Calculated properties

| Formula | Symmetry | System | Functional | Remark | Result |
|---|---|---|---|---|---|
| NaLuO2 (001) surface | I41/amd | 5.0 Å thick film | DFT (PBE) | - | ionization energy 4.58 eV |
| Hf2Ti2AlN3 | P63/mmc | - | r2SCAN meta-GGA | - | electronic DOS in a window of about ±0.4 eV centered on the Fermi energy 0.265 states/eV per atom |
| CuS2 (copper disulphide) | Pa-3 | Se replacing S, 1 of 16 replaced | DFT-LDA | - | electronic DOS in a window of about ±0.4 eV centered on the Fermi energy 0.482 states/eV per atom |
| PtPd3Si3Ge | Cc | - | DFT (PBEsol) | - | average volume per atom 15.0 A^3/atom |
| HfGeO4 | I41/a | (001) surface, 5.2 Å film | DFT (PBEsol) | - | avg. NN distance r_NN 1.843 Å; slab thickness d between the centres of the outermost atoms 4.372 Å; closest atom–atom distance 1.797 Å |
| MgZnGeS4 | Imma | - | DFT-LDA | doubtful: it includes the strain energy of another functional's geometry | formation enthalpy -0.73 eV atom⁻¹ |
| ordered W0.5Mo0.5Si2 (100) surface | C2/m | 15.6 Å thick film | DFT (PBEsol) | - | surface energy per unit area 2.71 J/m² |
| 4H-carborundum (10-10) surface | - | 5.3 Å film with H-terminated surfaces | DFT (PBEsol) | - | ionization energy 5.08 eV |